AlZnRbP2 (Pnma) was studied in DFT (r2SCAN), where its volume equals 21.8 Å³/atom.